Within r2SCAN+D3(BJ), a neutral Ti vacancy in HfSe4Ti in P-3m1 (24-atom cell, from the pure elements) is found to have a formation energy of 6.6 eV.

A neutral Se antisite on the W site (next to 6 S) in S3SeW2 in P3m1 (24-atom cell, from the pure elements) was studied in PBE+rVV10L (remark: doubtful: it includes the strain energy of another functional's geometry), where its formation energy equals 6.0 eV.

Within DFT-r2SCAN, a neutral B vacancy in BO4Sb in I-4 (24-atom cell, from the pure elements) (remark: doubtful: two programs disagree under PBEsol) is found to have a formation energy of 11.0 eV.

A neutral Sn vacancy in Ni2Sc2Sn in P4/mbm (30-atom cell, from the pure elements) was studied in PET-OMat-S (machine-learned potential), where its formation energy equals 2.7 eV.

Within rVV10, a neutral Te vacancy (3-fold site) in GeBi2Te4 in R-3m (28-atom cell, from the pure elements) is found to have a formation energy of 1.5 eV.

A neutral Ru vacancy in NiRuSi2Zr in I-4m2 (25-atom cell, from the pure elements) was studied in PET-OMat-S (machine-learned potential), where its formation energy equals 1.2 eV.

Within r2SCAN+rVV10, a neutral Mo antisite on the S site (site 4 of 4) in MoNb2S8W in Pmm2 (24-atom cell, from the pure elements) is found to have a formation energy of 4.0 eV.

Within DFT-PBE, the neutral Ti self-interstitial in tau-boride B6Co20Ti3 (29-atom cell, from the pure elements) (remark: doubtful) is found to have a formation energy of 1.2 eV.

Within PET-OMAD-S (machine-learned potential), a neutral Se vacancy in HfSe2 in P-3m1 (under -1.5% of biaxial strain in the (0001) plane, 27-atom cell, Hf-rich) (remark: doubtful: it includes the strain energy of another functional's geometry) is found to have a formation energy of 1.0 eV.

Within DFT-PBE, a neutral Se antisite on the Sn site in Pt2Se6Sn in P-3m1 (36-atom cell, from the pure elements) (remark: doubtful: it includes the strain energy of another functional's geometry) is found to have a formation energy of 1.1 eV.

Within DFT (LDA), a neutral Hf vacancy (next to 6 N) in CHf2N3Ti2 in R3m (32-atom cell, from the pure elements) (remark: doubtful: it includes the strain energy of another functional's geometry) is found to have a formation energy of 4.2 eV.

Neutral H at an interstitial site in Hf3O8Zr in I-42m (24-atom cell, from the pure elements) was studied in MACE-MPA-0+D3(BJ) (machine-learned potential), where its formation energy equals 0.6 eV.

Within PET-OMAD-S (machine-learned potential), a neutral In antisite on the Y site in L12 In3Y (32-atom cell, In-rich) is found to have a formation energy of 0.7 eV.

Within SevenNet-l3i5 (machine-learned potential), a neutral Fe antisite on the Al site in L12 AlFe3 in Pm-3m (32-atom cell, Fe-rich) is found to have a formation energy of 0.1 eV.

A neutral Ni vacancy (8-fold site) in Al4Ni3 in P-1 (35-atom cell, Al-rich) was studied in DFT (LDA) (remark: doubtful: it includes the strain energy of another functional's geometry), where its formation energy equals 0.8 eV.

A neutral Ti vacancy (next to 3 C and 3 N) in Ti4C3N in R-3m (32-atom cell, from the pure elements) was studied in DFT-PBE, where its formation energy equals 6.7 eV.

Within PET-OMat-S (machine-learned potential), a neutral Se antisite on the S site in MoS2Se2W in P-6m2 (24-atom cell, from the pure elements) (remark: doubtful: it includes the strain energy of another functional's geometry) is found to have a formation energy of 0.4 eV.

Within DFT (LDA), a neutral As vacancy (site 3 of 5) in As5GaIn5P in P3m1 (36-atom cell, from the pure elements) (remark: doubtful: it includes the strain energy of another functional's geometry) is found to have a formation energy of 2.6 eV.

A neutral Fe-on-Pd antisite in Fe2Pt3PdNi2 in Cmmm (32-atom cell, from the pure elements) was studied in DFT-PBE, where its formation energy equals -0.1 eV.

A neutral C interstitial in rhombohedral Sb in R-3m (32-atom cell, from the pure elements) was studied in PET-OMAD-S (machine-learned potential), where its formation energy equals 3.6 eV.

A neutral Ga antisite on the Ag site in AgGaO2 in P3m1 (36-atom cell, from the pure elements) was studied in DFT (LDA), where its formation energy equals -3.1 eV.

Within r2SCAN+rVV10, a neutral O vacancy (next to 1 Nb and 2 V) in NbO5V in Cm (28-atom cell, from the pure elements) is found to have a formation energy of 2.5 eV.

Within DFT (LDA), the neutral N self-interstitial in CrMo2N3 in P-6m2 (24-atom cell, from the pure elements) (remark: doubtful: it includes the strain energy of another functional's geometry) is found to have a formation energy of 3.3 eV.

Neutral Li at an interstitial site in O2Si in P1 (24-atom cell, Si-rich) was studied in PW91 (remark: doubtful: it includes the strain energy of another functional's geometry), where its formation energy equals 1.1 eV.